Calculated properties

rMS-RPBEl predicts that V₄Mn₃Mo [Im3̄m, no. 229] (remark: doubtful) has a net magnetization of 0.09 Bohr magnetons per atom. r2SCAN+rVV10 gives a (101) slab of Fe₂Ni₃Cu [P4/mmm, no. 123] (12.1 Å thick film) a net magnetization of 1.30 Bohr magnetons per atom. LDA+U gives FeCuO₃ [R3̄, no. 148] (remark: not the ground state) a net magnetization of 0.60 Bohr magnetons per atom. DFT-LDA predicts that PdCoGe [P4/nmm, no. 129] has a net magnetization of 0.18 Bohr magnetons per atom. PBEsol+SOC predicts that Co₂Pt [I4/mmm, no. 139] has a net magnetization of 1.23 Bohr magnetons per atom. HSE predicts that VO2 [I4/m] has a net magnetization of 0.33 Bohr magnetons per atom. GGA-PBEsol predicts that Ir₂Co₃Ag [Pmm2, no. 25] has a net magnetization of 0.78 Bohr magnetons per atom. GGA-PBEsol gives MnFe₁₁Ir₄ [Pm3̄m, no. 221] a net magnetization of 2.18 Bohr magnetons per atom. GGA-PBEsol predicts that a (110) slab of MgFeIr₂ [Fm3̄m, no. 225] (6.4 Å thick film) has a net magnetization of 0.81 Bohr magnetons per atom. r²SCAN gives the (100) surface of PuOs2Si2 [I4/mmm] (4.1 Å film) (remark: doubtful) a net magnetization of 0.74 Bohr magnetons per atom. DFT-LDA gives CrGaSe₃ [P2₁/m, no. 11] a net magnetization of 0.60 Bohr magnetons per atom. r2SCAN+rVV10 gives a two-dimensional crystal of CrSCl [P3m1, no. 156] (3 ML) a net magnetization of 1.00 Bohr magnetons per atom.